DFT results

rhombohedral Bi2Se3 (space group R-3m), interstitial Ar
functional: DD-RSH-CAM
remark: the carriers may be the host's own; a charge may not be stable; a lower state may be missing; the guest may have taken a host atom's site; spin-orbit coupling matters here, and is left out; this method missed its lab check
transition level above valence band (+2/0): 0.13 eV
transition level below conduction band (+2/0): 0.62 eV